{"formula": "orthorhombic Na2UTeO7", "sg": "Ama2", "xc": "HSE06", "calculated E_g (direct) [eV]": 3.90, "calculated band gap with SOC [eV]": 3.63, "calculated direct gap E_g,dir with spin-orbit coupling included [eV]": 3.67}
{"formula": "tetragonal Cu2FeInTe4", "sg": "I-4", "xc": "r²SCAN+rVV10", "calculated E_g (direct) [eV]": 0.39, "calculated band gap with SOC [eV]": 0.00}